| crystal | space group | case | functional | remark | result |
|---|---|---|---|---|---|
| diamond cubic Si | Fd-3m | S on Si's site next to interstitial C, charge +1, Cs symmetry, atom: the defect's S, with 1 C and 2 Si as neighbours | r2SCAN meta-GGA | - | single-atom spring constant k_max along the stiffest direction with all other atoms clamped 23.8 eV/Å²; middle eigenvalue of the on-site force-constant matrix with all other atoms held fixed 12.0 eV/Å²; lowest eigenvalue of the single-atom Hessian (all other atoms frozen) 4.03 eV/Å² |
| disilicon dinitride oxide | Cmc2_1 | pair made of C substituting for N and a vacant O site, in its lowest form at each charge | HSE06 hybrid DFT | not checked against measurements | relaxation volume for q = -1, EF at the VBM -1.3 Å3; relaxation volume in charge state -1 with the Fermi level at the conduction band minimum -10.6 Å3; sensitivity of the defect formation energy to biaxial tensile strain in the (001) plane, charge state -1, electron chemical potential at the VBM 123 meV/%; strain coefficient of the formation energy for uniaxial stress along [100], tension positive, charge state q = -1, EF = VBM 128 meV/% |
| a-InGaZnO (In:Ga:Zn = 2:3:1) | - | Zn atom (bonded to 5 O at 2.03 to 2.12 Å), defect-free, quenched sample 3 | LAK on r2SCAN geometries | such values missed their lab check; a learned potential made the glass | ⁶⁷Zn NMR quadrupolar coupling parameter C_Q 19.2 MHz |
| zirconium(IV) silicate | I4_1/amd | pair made of Al substituting for Si and a vacant O site, charge 0, spin 1/2, about Cs symmetry, nucleus: Al with 3 O at 1.71 to 1.72 Å, part of the defect and with the most spin | HSE06 hybrid DFT | - | ²⁷Al quadrupolar coupling constant 14.5 MHz; asymmetry parameter of the electric-field-gradient (EFG) tensor 0.83; local spin population from Voronoi analysis 0.395 electrons; site-projected net spin of s character (PAW sphere) 0.032 electrons; p contribution to the site's PAW-sphere spin magnetisation 0.059 electrons; Nd↑ − Nd↓ in the atom's PAW sphere 0.013 electrons |
| SiH3Cl* → SiH2Cl* + H* on Co/Si-terminated CoSi(100) with 1.3 iPr-amd per nm² | - | 1.56 nm² cell, iPr-amd: N,N'-diisopropylacetamidinate | harmonic transition-state theory on RPBE//rev-vdW-DF2 | it may split as it lands | log10(kf/s⁻¹) at 200 °C 10.2; log10(kf/s⁻¹) at 300 °C 10.8; log10(kf/s⁻¹) at 400 °C 11.2 |
| one H sitting in an O vacancy of amorphous In-Y oxide having In:Y = 5:1 | - | mean over sites | HISS | a learned potential made the glass; not checked against measurements; some of its traps are shallow in r2SCAN, and may ionise in a larger cell | charge-state transition level (-/+) under the CBM -0.45 eV; Ec − E(+1/-1), both charge states taken after any downhill hop -0.51 eV |
| rutile GeO2 | P42/mnm | Sb on Ge's site next to a vacancy of Ge, charge -2, spin 1/2, about C1 symmetry, nucleus: O with 3 Ge at 1.88 to 1.93 Å, 2.47 Å from the atom with the most spin | PBEsol on HSE06 geometries | - | ¹⁷O Fermi contact term -10.6 MHz; axial component of the ¹⁷O hyperfine tensor, (A∥ − A_iso)/2 -16.2 MHz; CQ(¹⁷O) 6.25 MHz; local spin population from Voronoi analysis 0.096 electrons |
| amorphous indium-gallium oxide (2:1 In:Ga) | - | O atom (bonded to 2 In and 1 Ga at 1.83 to 2.23 Å), defect-free, quenched sample 7 | r2SCAN with semicore states | such values missed their lab check; a learned potential made the glass | C_Q (e²qQ/h) of ¹⁷O 5.32 MHz |
| molybdenum hemicarbide | Pbcn | Si hopping between interstitial positions, axes a < c < b | RPBE on r2SCAN geometries | not checked against measurements | migration energy along [001] 1.45 eV; Em in the (010) plane 2.26 eV; barrier to long-range 3D migration 2.45 eV; highest saddle-point energy along the Si diffusion path relative to bulk Si 4.99 eV |
| clean (110) facet of NiAl | - | ordered monolayer of the phosphonic acid C6H2F5O3P (R-PO(OH)2 → RPO3H* + ½ H2, R = pentafluorophenyl), 3.46 molecules per nm², 2 per cell | r2SCAN+rVV10 on rev-vdW-DF2 geometries | this kind of calculation missed its lab check; such changes were mostly too negative | coating-induced work function change -0.52 eV |
| Bi-substituted diamond (Fd-3m, Bi/(Bi+C) = 3.12%, Bi content 5.5×10²¹ cm⁻³) | - | periodic array of neutral dopants, at the undoped r2SCAN lattice, no spin-orbit coupling | TASK on r2SCAN geometries | not checked against measurements; its carriers are neither clearly free nor bound | mean Bi-p state energy in the valence band, E − E_VBM -1.82 eV; bottom of the Bi p level in the valence band (above the valence band edge) -2.14 eV; top of the Bi-p-derived valence-band states above the valence band maximum -1.57 eV; fractional occupation of the Bi p level in the VB 100 %; share on Bi of the Bi p level in the valence band 27 % |
| Sc(CH3NCH2)* on ScSi(010) (Sc/Si termination, cell with c < a < b) | - | - | optB88-vdW//rev-vdW-DF2 | the same calculation in rev-vdW-DF2 missed its lab check | formation energy relative to Sc(s), CH4(g), NH3(g) and H2(g) 1.02 eV |
| (100) surface of β-ZrF4 | - | reaction Zr* + 4 F* + NMe3(g) → Zr vacancy + ZrF4(NMe3)(g) at a top Zr atom (originally bonded to 6 F), 1.54 nm² cell | ωB97M-V//r2SCAN+rVV10 | not checked against measurements | energy change of the overall reaction per etched atom 2.27 eV |
| low quartz (silicon(IV) oxide) | - | Cd substituting for Si, charge +2, spin 2, about C2 symmetry, nucleus: Cd with 4 O at 2.12 to 2.13 Å, part of the defect, 2.12 Å from the atom with the most spin | HSE06 hybrid DFT | a lower, rearranged state exists; the ground state is unsure; the isotropic part lacks core polarization | smallest-magnitude eigenvalue of the ¹¹¹Cd hyperfine tensor A 110 MHz; middle-magnitude eigenvalue of the ¹¹¹Cd hyperfine tensor A 115 MHz; cadmium-111 principal hyperfine constant largest in magnitude 121 MHz |
| the aqueous oxidation of the Ga-P bond of Ga(OH)2(H2O)-PH2 (a cluster model of GaP) by H2O2 | - | 2 further explicit waters, etchant at 1 mol/L, multistep oxidation | ωB97M-V/SMD//B3LYP-D4 | this method missed its lab check; probably too high, as this functional overestimates saddles with a long O-O bond; includes the metal's uptake of water; the metal may hold too few waters | ΔG_TS3 (relative to separated reactants, P-O formation, Ga-P cleavage, O-O cleavage, H transfer, T = 25 °C) 91.6 kJ/mol |
| AlH(CH3)2* dissociation to Al(CH3)2* and H* on the Al/Rh-terminated RhAl(110) surface at a preadsorbed Cl coverage of 5.9 nm⁻² | - | 1.01 nm² cell | rev-vdW-DF2 | this method missed its lab check on clean surfaces' barriers; the layer rearranges into a higher form than its reference, and a lower one may exist; the clean surface's value is doubtful | transition-state destabilization relative to the clean surface, both energies referenced to the gas (positive = less stable) 0.23 eV |